DFT results

Be5Te3Se2 in #5; HSE06; computed band gap: 2.86 eV
In2Ge2O7 in #14; HSE06; computed band gap: 3.74 eV [lab value: In2Ge2O7 (C2/m): band gap 4.43 eV]
Ca3SnSe4 in #123; HSE06; computed band gap: 0.65 eV
Cr4GeS8 in F-43m; HSE06; computed band gap: 0.84 eV
Ho2TeSe2 in #71; HSE06 (remark: 4f levels left out); computed band gap: 2.14 eV
monoclinic Lu2O3; HSE06; computed band gap: 5.72 eV [lab value: Lu2O3 (cubic, Ia-3): band gap 5.8 eV]
Pb2ZrTiO6 in #99; HSE06; computed band gap: 3.48 eV
defect chalcopyrite HgGa2S4 in I-4; DD-RSH-CAM with spin-orbit coupling; computed band gap: 3.13 eV [lab value: band gap 2.84 eV (300 K, same data interpreted as direct gap, unpolarized, optical measurements)]
ZnAlPS in #160; HSE06; computed band gap: 3.03 eV
CaBi2O4 in #12; HSE06; computed band gap: 2.87 eV
Sc3Mg4Al in #139; r2SCAN; computed band gap: 0.00 eV
Bi3AsSe3 in #160; HSE06; computed band gap: 0.06 eV
Mg2SnGeN4 in #31; r2SCANh; computed band gap: 2.69 eV
BiHgO3 in R3; HSE06; computed band gap: 1.57 eV
BaCa2UN4 in #42; HSE06; computed band gap: 2.24 eV
CdAs2 in #98; G0W0 with spin-orbit coupling; computed band gap: 0.94 eV [lab value: band gap 1.0 eV (approximate value, crystalline)]
Rh2FeAl in #225; r2SCAN; computed band gap: 0.00 eV
K14In4O13 in #14; HSE06; computed band gap: 3.35 eV
Sr3Mg2O5 in #71; HSE06; computed band gap: 2.70 eV
BaBS3 in #1; HSE06; computed band gap: 2.63 eV
corundum-type Mg4Ta2O9 in #165; HSE06; computed band gap: 5.97 eV
Fe2Be3B in #166; r2SCAN; computed band gap: 0.00 eV
Ti5O2 in #12; r2SCAN; computed band gap: 0.00 eV
Sn2Te3 in #62; HSEsol; computed band gap: 0.00 eV
BaMo2O4(PO4)2 in #14; DD-r2SCANH with spin-orbit coupling; computed band gap: 5.94 eV
Zr2N2Se in #194; HSE06; computed band gap: 1.15 eV
Cs4KLiGa2F12 in #166; HSE06; computed band gap: 8.69 eV
NiRu3Al4 in #47; r2SCAN; computed band gap: 0.00 eV
Bi4As2Se3 in #164; evGW0; computed band gap: 0.76 eV
Li7NbO6 in R3; HSE06; computed band gap: 5.47 eV
TbHBr2 in P63/mmc; DD-r2SCANH (remark: 4f levels left out); computed band gap: 5.73 eV
RbLa2Ti2TaO10 in P4mm; an optimally tuned hybrid with spin-orbit coupling; computed band gap: 4.44 eV